Computed values

| formula | symmetry | case | functional | result |
|---|---|---|---|---|
| AuInSn2(11-20) slab | R3m | 4.3 Å film | r2SCAN | E_vac − EF 4.32 eV |
| B20 PtAl | P213 | - | LDA | density of electronic states g(E) within roughly 0.4 eV on either side of the Fermi level 0.200 states/eV per atom |